DFT results

Task: estimate the PBEsol result for Pd2Cu intermetallic (P63/mmc, no. 194).
Answer: resistivity from phonons at 300 K (in the basal plane) 5.538 μΩ cm, resistivity from phonons at 300 K (along c) 7.885 μΩ cm, electron-phonon coupling constant λ 0.208 and electrons' mean free path at 300 K 12.66 nm

Task: estimate the r²SCAN result for Mg2PtSi (P63/mmc) (on the lattice of Mg2PtAl).
Answer: resistivity from phonons at 300 K (in the basal plane) 10.72 μΩ cm, resistivity from phonons at 300 K (along c) 83.92 μΩ cm, electron-phonon coupling constant λ 0.295 and electrons' mean free path at 300 K 14.95 nm

Q: What does PBEsol give for C14 Be2Mo (P63/mmc, no. 194)?
A: The resistivity from phonons at 300 K (in the basal plane) is 27.84 μΩ cm, the resistivity from phonons at 300 K (along c) is 16.15 μΩ cm, the electron-phonon coupling constant λ is 0.353 and the electrons' mean free path at 300 K is 7.112 nm.

Q: What does r²SCAN give for Ta4AlC2As (P-6m2, no. 187)?
A: The resistivity from phonons at 300 K (in the basal plane) is 15.56 μΩ cm, the resistivity from phonons at 300 K (along c) is 87.76 μΩ cm, the electron-phonon coupling constant λ is 0.415 and the electrons' mean free path at 300 K is 7.513 nm.

Task: estimate the PBEsol result for MgAlB4 (P6/mmm) (2 + 2 superlattice).
Answer: resistivity from phonons at 300 K (in the basal plane) 3.805 μΩ cm, electron-phonon coupling constant λ 0.368 and electrons' mean free path at 300 K 35.83 nm

Q: What does PBEsol give for Pt2Cd intermetallic (P-3m1, no. 164)?
A: The resistivity from phonons at 300 K (in the basal plane) is 4.855 μΩ cm, the resistivity from phonons at 300 K (along c) is 11.70 μΩ cm, the electron-phonon coupling constant λ is 0.205 and the electrons' mean free path at 300 K is 16.39 nm.

Q: What does r²SCAN give for ScTiAg4Al2 (P4/mmm)?
A: The resistivity from phonons at 300 K (in the basal plane) is 19.60 μΩ cm, the resistivity from phonons at 300 K (along c) is 20.54 μΩ cm, the electron-phonon coupling constant λ is 0.248 and the electrons' mean free path at 300 K is 9.742 nm.

In experiments on VSi2 (P6422), the resistivity is 59.6 μΩ cm (CrSi2 type, single crystal, in the basal plane, 298 K) and the resistivity is 34.13 μΩ cm (single crystal, along c, 293 K).
Q: What does PBEsol give for C40 VSi2 (P6422, no. 181)?
A: The resistivity from phonons at 300 K (in the basal plane) is 61.86 μΩ cm, the resistivity from phonons at 300 K (along c) is 32.61 μΩ cm, the electron-phonon coupling constant λ is 0.369 and the electrons' mean free path at 300 K is 4.235 nm.